Computed values

Q: What does r2SCAN+rVV10 give for Tl2MnCl4 (I4/mmm)?
A: The shear modulus is 7 GPa and the Young's modulus is 20 GPa.